CsCl-type NbRu / revPBE / DOS near E<sub>F</sub> (about ±0.2 eV) 1.531 states/eV per atom / average Fermi velocity 3.455 10⁵ m/s